{"formula": "PtF2", "sg": "P42/mnm", "case": "on the lattice of NiF2", "xc": "r2SCAN", "remark": "doubtful: a missing or small moment may come from starting with too little spin, or none", "avg. NN distance r_NN [Å]": 1.911, "⟨d⟩ from the Pt site to its 6 NNs [Å]": 2.008}
{"formula": "Fe5RuPd4", "sg": "Cmmm, #65", "case": "-3% (100) biaxial strain, out-of-plane dimension fixed", "xc": "PBEsol", "avg. NN distance r_NN [Å]": 2.532, "d_min(Fe–first shell) [Å]": 2.500, "longest Fe bond length in the first coordination shell [Å]": 2.660}